KO3Br [R3m] ((0001)-plane biaxial strain: -1%) was studied in PBEsol+D3 (remark: doubtful: it relaxed to a cell whose proportions differ from the given one's by over 8%), where its conduction-band effective mass equals 0.53 m₀. Within LDA, InGa2P3 [Cm] (+2.25% [100] uniaxial strain) is found to have a conduction-band effective mass of 0.09 m₀. vacancy-ordered double perovskite potassium hexabromostannate [Fm-3m] was studied in GLLB-SC, where its conduction-band effective mass equals 0.38 m₀. A 2D sheet of In4Se3S was studied in LAK, where its conduction-band effective mass equals 0.23 m₀.